Simulation summary

formula  symmetry  system  functional  remark  result
Hf2GaN  P63/mmc  -  DFT (PBEsol)  -  softest optical mode frequency at q = 0 (negative if unstable) 57.94 1/cm; ab-plane electron-phonon resistivity at room temperature 20.04 μΩ cm; e-ph resistivity at room temperature (I ∥ c) 23.30 μΩ cm; electron-phonon coupling parameter 0.351; mean free path of electrons at room temperature 8.377 nm
RuCoPbO6  P312  at 8 GPa  DFT (PBEsol)  doubtful  softest optical mode frequency at q = 0 (negative if unstable) 51.96 1/cm
SbO₂At  Cmcm  +2% biaxial strain parallel to (001)  r²SCAN+D3(BJ)  -  softest optical mode frequency at q = 0 (negative if unstable) -36.50 1/cm
Al2O3  P63/mmc  -  r2SCAN meta-GGA  -  softest optical mode frequency at q = 0 (negative if unstable) 159.1 1/cm